Computed values

The A-type step on the (111) surface of Al (aluminium) in Fm-3m, no. 225 (unreconstructed monolayer-high step modeled by a (557) vicinal slab with 13.9 Å terraces, at the Al site having 10 neighbors within a radius of 3.41 Å) was studied in PBEsol, where its displacement Δz from the ideal bulk site along the outward normal of the vicinal surface equals 0.14 Å and its mean bond-length relaxation (d − d_bulk)/d_bulk equals 1.0 %. Within PBEsol, the type A step edge (close-packed, square-microfaceted) on the nitrogen-terminated (111) face of TiN (titanium(III) nitride) in Fm-3m, no. 225 (unreconstructed monolayer-high step on vicinal (113) with 4.3 Å wide terraces, second most favorable edge termination in PBEsol at the midpoint of the chemical potential range, 3-fold Ti as its least coordinated atom, N-deficient by 1.3 atoms per step repeat compared with bulk plus terraces, at the 5-fold coordinated Ti atom with a 2.53 Å bond cutoff) is found to have a displacement Δz from the ideal bulk site along the outward normal of the vicinal surface of -0.03 Å, a mean bond-length relaxation (d − d_bulk)/d_bulk of -0.3 % and an occupied d-band center relative to the Fermi level of -3.12 eV. Within r²SCAN, a (210) slab of RuAl (ruthenium monoaluminide) in Pm-3m, no. 221 (Ru atom 1.77 Å below the topmost atom on the Al-terminated side of a relaxed 16.0 Å thick (1×1) slab, other side Ru-terminated, cleaved between planes 0.67 Å apart) (remark: r2SCAN probably overstates the clean faces' magnetism) is found to have an out-of-plane displacement Δz from the bulk site (positive outward) of 0.06 Å, an in-plane displacement from the bulk position of 0.01 Å, a QTAIM atomic charge of -2.36 e, a nearest Ru–Al separation of 2.478 Å and an atomic magnetic moment of 0.00 Bohr magnetons. A (111) slab of CoSi2 (cobalt disilicide) in Fm-3m, no. 225 (fluorite-type structure, 15.3 Å slab, relaxed in the 1×1 cell, cut between atomic planes 1.53 Å apart, with Si outermost on both sides, for the Si atom 1.42 Å below the outermost atom) was studied in r²SCAN, where its out-of-plane displacement Δz from the bulk site (positive outward) equals 0.00 Å, its in-plane displacement from the bulk position equals 0.00 Å, its QTAIM atomic charge equals 0.62 e and its nearest Si–Co separation equals 2.302 Å. The step along [1-11] on the (110) surface of WSi2 (C11b structure, unreconstructed, one layer high, from the vicinal (2 1 -1) surface with terraces 5.9 Å wide, third lowest-energy edge termination in PBEsol at midway chemical potentials, whose least coordinated atom is W with 5 neighbours, with 1 fewer Si atom per period than the crystal and its terraces would have, for the Si atom with 9 neighbours within 3.13 Å) was studied in PBEsol, where its displacement Δz from the ideal bulk site along the outward normal of the vicinal surface equals 0.07 Å and its mean bond-length relaxation (d − d_bulk)/d_bulk equals -0.2 %. The close-packed step with a triangular microfacet (type B) between (111) terraces of Rh (metallic rhodium) in Fm-3m, no. 225 (unreconstructed monolayer-high step modeled by a (331) vicinal slab with 5.4 Å terraces, at the Rh site having 7 neighbors within a radius of 3.20 Å) was studied in PBEsol, where its displacement Δz from the ideal bulk site along the outward normal of the vicinal surface equals -0.13 Å, its mean bond-length relaxation (d − d_bulk)/d_bulk equals -2.0 % and its occupied d-band center relative to the Fermi level equals -2.34 eV. Within PBEsol, the [0001]-oriented step edge on the (10-10) face of Ru (elemental ruthenium) in P63/mmc, no. 194 ((4-1-30) vicinal slab, no reconstruction, step height 1 layer, terrace width 9.4 Å, short first interlayer spacing on the terrace, lowest-energy step-edge termination (PBEsol), minimum coordination number 7 at Ru, mean for Ru sites of coordination number 8 within 3.15 Å) is found to have a displacement Δz from the ideal bulk site along the outward normal of the vicinal surface of -0.08 Å, a mean bond-length relaxation (d − d_bulk)/d_bulk of -1.4 % and an occupied d-band center relative to the Fermi level of -2.67 eV. The A-type step on the (111) surface of NiSi2 (nickel disilicide) (fluorite structure, unreconstructed, terrace ending in a whole Si-Ni-Si layer, one layer high, from the vicinal (223) surface with terraces 15.4 Å wide, second lowest-energy edge termination in PBEsol at midway chemical potentials, whose least coordinated atom is Si with 5 neighbours, with 1 more Si atom per period than the crystal and its terraces would have, mean over the Ni atoms with 7 neighbours within 2.80 Å) was studied in PBEsol, where its displacement Δz from the ideal bulk site along the outward normal of the vicinal surface equals -0.04 Å, its mean bond-length relaxation (d − d_bulk)/d_bulk equals -0.8 % and its occupied d-band center relative to the Fermi level equals -3.29 eV. The open step edge parallel to [11-2] between (111) terraces of Cu (copper) in Fm-3m, no. 225 (unreconstructed monolayer-high step modeled by a (243) vicinal slab with 7.6 Å terraces, at the Cu site having 8 neighbors within a radius of 3.03 Å) was studied in PBEsol, where its displacement Δz from the ideal bulk site along the outward normal of the vicinal surface equals -0.09 Å, its mean bond-length relaxation (d − d_bulk)/d_bulk equals -1.2 % and its occupied d-band center relative to the Fermi level equals -2.52 eV. Within r²SCAN, a (110) slab of Si (elemental silicon) in Fd-3m, no. 227 (19.2 Å slab model cleaved across an interlayer gap of 1.92 Å, relaxed with (1×1) periodicity, Si atom nearest the vacuum) is found to have an out-of-plane displacement Δz from the bulk site (positive outward) of 0.19 Å, an in-plane displacement from the bulk position of 0.14 Å, a QTAIM atomic charge of 0.27 e and a nearest-neighbour Si-Si distance of 2.328 Å. Within PBEsol, the [1-10]-oriented step edge on the (110) face of Mo (molybdenum) in Im-3m, no. 229 (unreconstructed monolayer-high step modeled by a (9 9 -2) vicinal slab with 14.1 Å terraces, at the Mo site having 9 neighbors within a radius of 3.25 Å) is found to have a displacement Δz from the ideal bulk site along the outward normal of the vicinal surface of -0.16 Å, a mean bond-length relaxation (d − d_bulk)/d_bulk of -2.5 % and an occupied d-band center relative to the Fermi level of -2.42 eV. Within r²SCAN, a (111) slab of RuSi (ruthenium monosilicide) in Pm-3m, no. 221 (relaxed 1×1 slab with Ru and Si terminations, thickness 16.8 Å, interlayer spacing at the cut 0.84 Å, Ru-terminated face, Ru at a depth of 1.61 Å from the outermost atom) is found to have an out-of-plane displacement Δz from the bulk site (positive outward) of -0.12 Å, an in-plane displacement from the bulk position of 0.00 Å, a QTAIM atomic charge of -0.76 e and a nearest Ru–Si separation of 2.379 Å. The (0001) surface of SiO2 in P3121 (α-quartz structure, 16.2 Å slab, relaxed in the 1×1 cell, cut between atomic planes 0.54 Å apart, with O outermost on both sides, for the outermost O atom) was studied in r²SCAN (remark: may depend on the slab's thickness; the slab may have begun to change phase, so it may depend on the thickness), where its out-of-plane displacement Δz from the bulk site (positive outward) equals -0.98 Å, its in-plane displacement from the bulk position equals 1.29 Å, its QTAIM atomic charge equals -1.62 e and its nearest O–Si separation equals 1.612 Å. Within r²SCAN, a (10-10) slab of SiC (carborundum) in P63mc, no. 186 (4H polytype, 16.0 Å slab, relaxed in the 1×1 cell, cut between atomic planes 0.89 Å apart, with Si and C outermost on both sides, for the Si atom 0.06 Å below the outermost atom) is found to have an out-of-plane displacement Δz from the bulk site (positive outward) of -0.18 Å, an in-plane displacement from the bulk position of 0.10 Å, a QTAIM atomic charge of 2.44 e and a nearest Si–C separation of 1.716 Å. The step along [010] on the Al-ended (100) surface of NiAl in Pm-3m (unreconstructed, one layer high, from the vicinal (201) surface with terraces 5.7 Å wide, lowest-energy edge termination in PBEsol at midway chemical potentials, whose least coordinated atom is Al with 8 neighbours, with 0.5 fewer Al atoms per period than the crystal and its terraces would have, for the Al atom with 8 neighbours within 2.98 Å) was studied in PBEsol, where its displacement Δz from the ideal bulk site along the outward normal of the vicinal surface equals -0.06 Å and its mean bond-length relaxation (d − d_bulk)/d_bulk equals -1.3 %. A (11-20) slab of GeTe (germanium(II) telluride) in R3m, no. 160 (polar rhombohedral structure, 16.8 Å slab, relaxed in the 1×1 cell, cut between atomic planes 2.09 Å apart, with Ge and Te outermost on both sides, for the Te atom 2.03 Å below the outermost atom) was studied in r²SCAN, where its out-of-plane displacement Δz from the bulk site (positive outward) equals 0.06 Å, its in-plane displacement from the bulk position equals 0.06 Å, its QTAIM atomic charge equals -0.39 e and its nearest Te–Ge separation equals 2.807 Å.